compound & space group & system & theory & remark & result \\
\hline
NbMnGe4 & C2/m, #12 & - & GGA-PBE & - & volume per atom 15.5 A^3/atom \\
Ba2ZrTiO6 & P4/mmm & - & r²SCAN & doubtful: it includes the strain energy of another functional's geometry & E_form -3.50 eV/atom \\
Pd3P2S8 (palladium thiophosphate) & P-3m1, #164 & ultrathin sheet, 3-layer & PBE+D3(BJ) & - & electron affinity χ 4.70 eV \\
NiTi2 & Fm-3m, #225 & Pt replacing Ni, 1-in-8 replacement & PET-OMat-S (machine-learned potential) & - & substitution energy E_sub -1.41 eV \\